Within r²SCAN, the (11-20) rhombohedral lanthanum tungsten nitride surface is found to have a surface energy of 1.4 J/m2.

Within r2SCAN+rVV10, Bi(SeO3)Cl [P2_12_12_1, No. 19] is found to have a density of 5.72 g/cm³, an energy above competing phases of -18 meV/atom and a cohesive energy of 3.67 eV/atom.

Within r²SCAN, strontium titanium oxide (SrTi2O5) [Cmcm, No. 63] is found to have a density of 4.48 g/cm³, an energy above competing phases of 65 meV/atom and a cohesive energy of 6.51 eV/atom.

CuInGeSe4 [I-4, No. 82] was studied in HSE06 with spin-orbit coupling, where its excess of the least direct gap over the band gap by HSE06 with spin-orbit coupling equals 0.00 eV and its narrowing of HSE06's band gap by spin-orbit coupling equals 0.11 eV.